DFT results

an optimally tuned hybrid with spin-orbit coupling gives Zn3BeS4 [R3m] a calculated bandgap of 4.6 eV.
HSE06 predicts that PSe [Pbcn, no. 60] has a calculated bandgap of 1.6 eV.
HSEsol gives BeSnSb2 [I-42d, no. 122] a calculated bandgap of 0.5 eV.
HSE06 gives Mg16Hf7NbO32 [C2/m] a calculated bandgap of 2.6 eV.
r²SCANh gives AgSbSe3 [C2/m] a calculated bandgap of 0.0 eV.
r2SCAN gives Mg3ZnTe4 [I-42m, no. 121] a calculated bandgap of 2.7 eV.
HSE06+D3 gives GeSb4S7 [P-3m1, no. 164] a calculated bandgap of 0.6 eV.
r2SCAN gives Mg2Ge2As3P [C2, no. 5] a calculated bandgap of 1.4 eV.
DD-r²SCANH with spin-orbit coupling predicts that BaPdTeO6 [P312, no. 149] has a calculated bandgap of 4.0 eV.
HSE06 predicts that Ag16Hg8Ge7RuS32 [P1] has a calculated bandgap of 1.3 eV.
HSE06 predicts that ReSb7Te16F48 [P1, no. 1] has a calculated bandgap of 1.1 eV.
r²SCANh predicts that Ag8Ga7BSe8S8 [P1, no. 1] has a calculated bandgap of 2.0 eV.
HSE06 gives epsilon-GaSe a calculated bandgap of 1.9 eV. Experimentally, GaSe (P-6m2) has a band gap of 1.97 eV (ε, single crystal, 300 K, indirect, extrapolated to zero pressure from high-pressure data, optical absorption).
HSE06 predicts that Al2Sn(BO3)2F2 [I41/amd] has a calculated bandgap of 5.3 eV.
r²SCAN+rVV10 predicts that Tl2Mo2TeO9 [P21/c] has a calculated bandgap of 2.5 eV.
HSE06 predicts that LiMgF3 [R3c, no. 161] has a calculated bandgap of 10.1 eV.